anti-CdI2-type Ti₂O (101̄0) (film thickness 12.9 Å) was studied in PBE, where its N(E) within ~0.2 eV of EF equals 1.046 states/eV per atom.
Within LDA (VWN), an atomically thin sheet of 2H-TaS₂ (1 layer thick) is found to have a N(E) within ~0.2 eV of EF of 0.753 states/eV per atom.
TiMoAl₄ (001) [C2/m] (film thickness 6.0 Å) was studied in PBEsol, where its N(E) within ~0.2 eV of EF equals 0.654 states/eV per atom.
PtCo₂Si₆ (001) [Immm] (film thickness 17.1 Å) was studied in PBE, where its N(E) within ~0.2 eV of EF equals 0.387 states/eV per atom.
Within PBE, Hf₂ZrCN₂ (101̄0) [P3̄m1] (film thickness 5.6 Å) is found to have a N(E) within ~0.2 eV of EF of 0.497 states/eV per atom.
Within PBE, the (11-20) surface of δ′-NbN [P63/mmc] (8.9 Å film) is found to have a N(E) within ~0.2 eV of EF of 0.402 states/eV per atom.
hcp Zr was studied in revPBE, where its N(E) within ~0.2 eV of EF equals 1.028 states/eV per atom and its mean magnitude of the group velocity on the Fermi surface equals 3.241 10⁵ m/s.
Within PBEsol, a slab cut parallel to the (111) plane of Ru (~11 Å thick, outermost Ru replaced by Rh) is found to have a N(E) within ~0.2 eV of EF of 1.317 states/eV per atom.
ZrTi₂N₃ (101̄0) [P3̄m1] (film thickness 5.3 Å) was studied in PBE, where its N(E) within ~0.2 eV of EF equals 0.541 states/eV per atom.
VSb₂ (101) [I4/mcm] (film thickness 6.3 Å) was studied in LDA, where its N(E) within ~0.2 eV of EF equals 0.774 states/eV per atom, its spin polarization near the Fermi level equals 17.46 % and its largest on-site spin moment equals 1.534 Bohr magnetons.
CrB-type ScSi was studied in PBEsol, where its N(E) within ~0.2 eV of EF equals 0.519 states/eV per atom and its mean magnitude of the group velocity on the Fermi surface equals 4.313 10⁵ m/s.
TiRuGe (001) [P4/nmm] (film thickness 18.2 Å) was studied in revPBE, where its N(E) within ~0.2 eV of EF equals 0.430 states/eV per atom.
Within PBEsol, the (100) surface of rutile CrO2 [P42/mnm] (11.0 Å film) is found to have a N(E) within ~0.2 eV of EF of 0.350 states/eV per atom, a spin polarization near the Fermi level of 99.89 % and a largest on-site spin moment of 2.115 Bohr magnetons.
The (001) surface of ThB12 [Fm-3m] (7.6 Å film) was studied in rVV10, where its N(E) within ~0.2 eV of EF equals 0.418 states/eV per atom.
Within PBEsol, CoPtGeSi (010) [Pmc2₁] (film thickness 18.1 Å) is found to have a N(E) within ~0.2 eV of EF of 0.321 states/eV per atom.
Th₂Al (101) [I4/mcm] (film thickness 9.0 Å) was studied in PBEsol, where its N(E) within ~0.2 eV of EF equals 1.206 states/eV per atom.
Within PBEsol, TiMo₂ [Fmmm] is found to have a N(E) within ~0.2 eV of EF of 1.035 states/eV per atom and a mean magnitude of the group velocity on the Fermi surface of 4.672 10⁵ m/s.
The (001) surface of NiS2 [Pnma] (8.3 Å film) was studied in WC, where its N(E) within ~0.2 eV of EF equals 0.677 states/eV per atom.
Within r²SCAN, the (10-10) surface of NbSiC2 [P63mc] (11.0 Å film) is found to have a N(E) within ~0.2 eV of EF of 0.263 states/eV per atom.
ThCoGa₄ (110) [Cmcm] (film thickness 8.0 Å) was studied in PBEsol, where its N(E) within ~0.2 eV of EF equals 0.618 states/eV per atom.
Within PBE, TiPtSiGe [Pmn2₁] is found to have a N(E) within ~0.2 eV of EF of 0.405 states/eV per atom.
Within PBEsol, TaVH (010) [Cm] (film thickness 6.4 Å) is found to have a N(E) within ~0.2 eV of EF of 0.982 states/eV per atom.
A (100) film of Sn (about 9 Å thick, with Ge for the outermost Sn) was studied in PBE, where its N(E) within ~0.2 eV of EF equals 0.540 states/eV per atom.
NiPt (112̄0) [P6̄m2] (film thickness 9.4 Å) was studied in PBEsol, where its N(E) within ~0.2 eV of EF equals 1.611 states/eV per atom, its spin polarization near the Fermi level equals -59.47 % and its largest on-site spin moment equals 0.813 Bohr magnetons.